crystal, space group, case, functional, remark, result, measured
Rh(211) surface step HCOOH(a) → CHOH(a) + O(a) (1.7 MeCp/nm² preadsorbed), -, cell cross-section 1.78 nm^2, RPBE//rev-vdW-DF2, not checked against measurements; the layer has a lower arrangement that the search missed, "surface reaction energy ΔE, each adsorbate in its own cell -0.10 eV", -
H3O⁺-mediated Ge–Si bond hydrolysis in GeH(SiH3)(OH)–SiH3 (SiGe cluster model) in aqueous solution, -, "3 extra explicit water molecules, etchant 1 M, non-lowest alternative pathway, dissociative route", ωB97M-V/SMD//B3LYP-D4, "this method missed its lab check; rough, as a constrained structure stands in for a saddle; probably too high, as the hydronium must stay beside the bond; ωB97M-V's barriers for Ge and SiGe are far above those from measured etch rates", Δ‡G at 25 °C (greatest increase from the reactants or any preceding local minimum) 200.3 kJ/mol, -
Ga_As near the Al2O3/In0.5Ga0.5As(110) interface, -, "depth 3.1 Å into In0.5Ga0.5As from interface 1 (top In0.5Ga0.5As(110)/Al2O3 interface), bonded to 2 Ga and 2 In", TASK, one site in one model; shallow levels aren't counted, thermodynamically stable charge state for EF at the In0.5Ga0.5As valence band maximum 0.00 e; stable defect charge state at EF = EC of In0.5Ga0.5As -2 e, -
Zn2SnO4 (P4122) doped with 3.1×10^21 cm^-3 H on O sites (6.25% substitution), -, "dopants neutral and periodically repeated, neighbours 3 Zn and 1 Sn, cell held at the undoped r2SCAN lattice, Wyckoff site symmetry 1, SOC off", LAK on r²SCAN geometries, not checked against measurements; its carriers are neither clearly free nor bound, "calculated bandgap shift upon doping, measured between the host-like band edges 0.467 eV", -
WC, P-6m2, "free-standing 0.71 nm thick (0001) film, 5 atomic layers, both faces W-terminated, with 6.8 F atoms/nm² adsorbed in an ordered layer on the top face, 300 K, current along [11-20]", RPBE on rescaled r²SCAN geometries, not checked against measurements, ballistic conductance per unit width at E − EF = -0.2 eV 4.45 G₀/nm; ballistic conductance per unit width at E − EF = -0.1 eV 4.65 G₀/nm; ballistic conductance per unit width at E − EF = +0.1 eV 4.91 G₀/nm; ballistic conductance per unit width at E − EF = +0.2 eV 4.10 G₀/nm, -
zinc-blende InP, "F-43m, no. 216", "Rh substitutional on In, most stable configuration of each charge state", HSE06, the spin is unsure, transition level ε(0/−) measured from the VBM 0.79 eV; rate of change with pressure of ET − EV for the (0/-1) level 15 meV/GPa; ∂(E_CBM − ε(0/-1))/∂P 74 meV/GPa, "InP (F-43m): defect level above the valence band 0.73 eV (for Rh, single acceptor, substitutional on cation site, hole trap, approximate, deep level transient spectroscopy)"
bare Al(111) surface, -, "ordered monolayer of the thiol C6H6S (R-SH → RS* + ½ H2, R = phenyl), molecular coverage 4.15 nm⁻², 2 per periodic cell", BEEF-vdW on rev-vdW-DF2 geometries, not checked against measurements, work function of the unfunctionalized surface 4.27 eV, -
clean Pd(111) surface, -, "C atom (bonded to O and 2 C, and to Pd of the surface; C-O 1.35 Å, C-C 1.43 to 1.52 Å, C-surface Pd 2.16 Å) of intact adsorbed hexafluoroacetylacetone (enol), adsorption density 0.95 nm⁻²", r²SCAN+rVV10, -, height above the topmost non-hydrogen atom of the adsorbate-free surface 2.3 Å, -
aqueous reaction of H2O2 with Ge(OH)F2-GeH3 (a model cluster for germanium) that oxidizes the Ge–Ge bond, -, "3 further explicit waters, etchant at 1 mol/L, a second alternative to the lowest path found, multistep oxidation", ωB97M-V/SMD//B3LYP-D4, this method missed its lab check; ωB97M-V's barriers for Ge and SiGe are far above those from measured etch rates, Δ‡G at 25 °C (greatest increase from the reactants or any preceding local minimum) 122.1 kJ/mol, -
the reaction Al(CH3)F* → Al(CH3)* + F* on Al-terminated NiAl(100), -, -, optB88-vdW//rev-vdW-DF2, the same calculation in rev-vdW-DF2 missed its lab check, "ETS − EIS, with the adsorbed reactant as initial state 0.35 eV", -
polar orthorhombic HfO2, "Pca2_1, no. 29", "complex formed by a C substitutional on O and an Y substitutional on Hf, charge 0, spin 1/2, on the O site with 4 Hf at a mean 2.18 Å, about C1 symmetry, nucleus: Y with 7 O at 2.16 to 3.00 Å and 1 C at 2.59 Å, part of the defect, 2.59 Å from the atom with the most spin", PBEsol on HSE06 geometries, the electron may be partly the host's own; the isotropic part lacks core polarization, ⁸⁹Y isotropic hyperfine coupling constant -8.39 MHz; ⁸⁹Y uniaxial hyperfine constant (A∥ − a_iso)/2 -2.81 MHz, -
polar Pca2₁ phase of Hf0.5Zr0.5O2 with 3.12 cat.% Sc and F on 1.56% of anion sites, -, "fully relaxed, single Zr16Hf15ScO63F SQS", HSE06, not checked against measurements, calculated bandgap energy (counting any defect levels) 5.72 eV, -